At the r2SCAN+rVV10 level, the reaction O-H* + HfCp(NMe2)3 → O-Hf(C5H5)(NMe2)2* + HNMe2 (HfCp(NMe2)3 = (cyclopentadienyl)tris(dimethylamido)hafnium) at a full inhibitor layer of acetylacetone (enol) (bound by Hacac + OH* → C5H7O2* + H2O; 3.3 per nm²) on amorphous HfO2 with 6.7 OH per nm² (1.19 nm² cell) (remark: a surface atom is drawn up, over an unknown barrier; an unconfirmed saddle; one patch of a glass that a learned potential made) shows a H–N distance of the forming or breaking bond in the activated complex of 1.85 angstrom, a Hf–O distance of the forming or breaking bond in the activated complex of 2.75 angstrom, an O–H distance of the forming or breaking bond in the activated complex of 0.98 angstrom and a Hf–N distance of the forming or breaking bond in the activated complex of 2.15 angstrom.